Q: What does DFT-HSE06 give for Cd on Si's site in zinc-blende SiGe (F-43m) (an ordered alloy, charge 0, spin 1, about C3v symmetry, nucleus: Cd with 4 Ge at 2.50 to 2.60 Å, part of the defect, 2.6 Å from the atom with the most spin) (remark: the ground state is unsure; probably depends on the cell's size; the isotropic part lacks core polarization)?
A: The ¹¹¹Cd isotropic hyperfine coupling constant is 125 MHz and the b(¹¹¹Cd) [A∥ = a + 2b] is 29.6 MHz.

Task: estimate the r2SCAN on HSE06 geometries result for a complex of cadmium replacing gallium and a hydrogen interstitial in zinc-blende GaP (#216) (charge -1, spin 1/2, about C3v symmetry, nucleus: Cd with 4 P at 2.50 to 2.68 Å, part of the defect, 4.18 Å from the atom with the most spin) (remark: this charge is never the stable one; the isotropic part lacks core polarization).
Answer: ¹¹¹Cd isotropic hyperfine coupling constant -1161 MHz and b(¹¹¹Cd) [A∥ = a + 2b] -54.4 MHz